First-principles data

Task: estimate the r2SCAN result for RuAl in Pm-3m (biaxial tension, ε_xx = ε_yy, σ_zz = 0, z ⊥ (110)) (remark: run without spin, though a magnetic state lies lower at the highest stress; past the first instability in r2SCAN).
Answer: bond distance r_Ru–Al (bond with the largest elongation, ε_biaxial = 8%) 2.788 Å, bond distance r_Ru–Al (bond with the largest elongation, ε_biaxial = 10%) 2.840 Å, bond distance r_Ru–Al (bond with the largest elongation, ε_biaxial = 11.1%) 2.868 Å, bond distance r_Ru–Al (bond with the largest elongation, ε_biaxial = 12%) 2.891 Å, bond distance r_Ru–Al (bond with the largest elongation, ε_biaxial = 13%) 2.917 Å and bond distance r_Ru–Al (bond with the largest elongation, ε_biaxial = 14%) 2.943 Å